Simulation summary

AgCu2FrSeTe [Cm], 1 + 1 superlattice; PET-MAD-S 1.6+D3(BJ) (machine-learned potential) (remark: doubtful: it relaxed to a cell whose proportions differ from the given one's by over 8%); Debye temperature from elastic constants: 118.3 K